According to r²SCAN, SrMg2InGa (space group I4mm, tetragonal) has a plasma frequency of 4.98 eV, an RMS Fermi velocity of 7.43 ×10⁵ m/s, a ρλ of 15.3 ×10⁻¹⁶ Ω m², a lowest free-carrier plasma energy of 4.58 eV, a largest intraband plasma frequency of 5.70 eV and a ρλ product along the best axis of 11.9 ×10⁻¹⁶ Ω m².

According to r²SCAN, Ba2Pd4AgGa3 (space group P-4m2, tetragonal) has a plasma frequency of 4.25 eV, an RMS Fermi velocity of 5.67 ×10⁵ m/s, a ρλ of 16.3 ×10⁻¹⁶ Ω m², a lowest free-carrier plasma energy of 3.06 eV, a largest intraband plasma frequency of 4.74 eV and a ρλ product along the best axis of 13.2 ×10⁻¹⁶ Ω m².

According to r²SCAN, VZnSn4 (space group P4/mcc) has a plasma frequency of 3.12 eV, an RMS Fermi velocity of 3.97 ×10⁵ m/s, a ρλ of 22.2 ×10⁻¹⁶ Ω m², a lowest free-carrier plasma energy of 2.84 eV, a largest intraband plasma frequency of 3.61 eV and a ρλ product along the best axis of 16.9 ×10⁻¹⁶ Ω m².

According to r²SCAN, Ag5SeF2 (space group Cm, monoclinic) has a plasma frequency of 2.75 eV, an RMS Fermi velocity of 4.97 ×10⁵ m/s, a ρλ of 34.0 ×10⁻¹⁶ Ω m², a lowest free-carrier plasma energy of 1.97 eV, a largest intraband plasma frequency of 3.41 eV and a ρλ product along the best axis of 22.1 ×10⁻¹⁶ Ω m².

According to r²SCAN, Li4Pd2TlGe (space group P-4m2, tetragonal) has a plasma frequency of 5.95 eV, an RMS Fermi velocity of 7.67 ×10⁵ m/s, a ρλ of 11.0 ×10⁻¹⁶ Ω m², a lowest free-carrier plasma energy of 5.46 eV, a largest intraband plasma frequency of 6.18 eV and a ρλ product along the best axis of 10.1 ×10⁻¹⁶ Ω m².

At the r²SCAN level, La2CoAu (space group Amm2, orthorhombic) shows a plasma frequency of 3.97 eV, an RMS Fermi velocity of 4.93 ×10⁵ m/s, a ρλ of 16.2 ×10⁻¹⁶ Ω m², a lowest free-carrier plasma energy of 3.70 eV, a largest intraband plasma frequency of 4.22 eV and a ρλ product along the best axis of 14.4 ×10⁻¹⁶ Ω m².

According to r²SCAN, Ca2Mg3Ni2 (space group C2/m) has a plasma frequency of 4.36 eV, an RMS Fermi velocity of 5.24 ×10⁵ m/s, a ρλ of 14.4 ×10⁻¹⁶ Ω m², a lowest free-carrier plasma energy of 4.06 eV, a largest intraband plasma frequency of 4.52 eV and a ρλ product along the best axis of 13.4 ×10⁻¹⁶ Ω m².

At the r²SCAN level, Hf4C2TeSe (space group P-6m2, hexagonal) shows a plasma frequency of 3.29 eV, an RMS Fermi velocity of 6.46 ×10⁵ m/s, a ρλ of 30.4 ×10⁻¹⁶ Ω m², a lowest free-carrier plasma energy of 2.56 eV, a largest intraband plasma frequency of 3.60 eV and a ρλ product along the best axis of 25.0 ×10⁻¹⁶ Ω m².

According to r²SCAN, SrIrZnGa (space group R3m, rhombohedral) has a plasma frequency of 4.83 eV, an RMS Fermi velocity of 6.80 ×10⁵ m/s, a ρλ of 15.8 ×10⁻¹⁶ Ω m², a lowest free-carrier plasma energy of 2.33 eV, a largest intraband plasma frequency of 5.69 eV and a ρλ product along the best axis of 12.1 ×10⁻¹⁶ Ω m².

According to r²SCAN, YbPt3Ga2 (space group P6/mmm, hexagonal) has a plasma frequency of 4.13 eV, an RMS Fermi velocity of 5.27 ×10⁵ m/s, a ρλ of 17.4 ×10⁻¹⁶ Ω m², a lowest free-carrier plasma energy of 2.48 eV, a largest intraband plasma frequency of 6.23 eV and a ρλ product along the best axis of 8.28 ×10⁻¹⁶ Ω m².

At the r²SCAN+U level, BiMn2OsO8 (space group Cmmm, orthorhombic) shows a plasma frequency of 1.57 eV, an RMS Fermi velocity of 2.39 ×10⁵ m/s, a ρλ of 50.7 ×10⁻¹⁶ Ω m², a lowest free-carrier plasma energy of 1.44 eV, a largest intraband plasma frequency of 1.76 eV and a ρλ product along the best axis of 41.8 ×10⁻¹⁶ Ω m².

According to r²SCAN, SrRuPdSn2 (space group P4/nmm) has a plasma frequency of 4.02 eV, an RMS Fermi velocity of 5.24 ×10⁵ m/s, a ρλ of 17.3 ×10⁻¹⁶ Ω m², a lowest free-carrier plasma energy of 2.90 eV, a largest intraband plasma frequency of 4.48 eV and a ρλ product along the best axis of 14.2 ×10⁻¹⁶ Ω m².

At the r²SCAN level, Mo2CoB2 (space group Immm, orthorhombic) shows a plasma frequency of 4.14 eV, an RMS Fermi velocity of 3.52 ×10⁵ m/s, a ρλ of 10.7 ×10⁻¹⁶ Ω m², a lowest free-carrier plasma energy of 3.63 eV, a largest intraband plasma frequency of 4.70 eV and a ρλ product along the best axis of 8.83 ×10⁻¹⁶ Ω m².

According to r²SCAN, HfW3Fe8 (space group P3m1, trigonal) has a plasma frequency of 2.21 eV, an RMS Fermi velocity of 1.64 ×10⁵ m/s, a ρλ of 20.0 ×10⁻¹⁶ Ω m², a lowest free-carrier plasma energy of 1.99 eV, a largest intraband plasma frequency of 2.31 eV and a ρλ product along the best axis of 18.4 ×10⁻¹⁶ Ω m².

At the r²SCAN level, MgRu2As2 (space group I4/mmm, tetragonal) shows a plasma frequency of 3.95 eV, an RMS Fermi velocity of 5.69 ×10⁵ m/s, a ρλ of 18.5 ×10⁻¹⁶ Ω m², a lowest free-carrier plasma energy of 3.76 eV, a largest intraband plasma frequency of 4.31 eV and a ρλ product along the best axis of 14.8 ×10⁻¹⁶ Ω m².

According to r²SCAN, LaNiSb (space group P63mc, hexagonal) has a plasma frequency of 2.19 eV, an RMS Fermi velocity of 3.74 ×10⁵ m/s, a ρλ of 41.2 ×10⁻¹⁶ Ω m², a lowest free-carrier plasma energy of 1.32 eV, a largest intraband plasma frequency of 2.51 eV and a ρλ product along the best axis of 32.5 ×10⁻¹⁶ Ω m².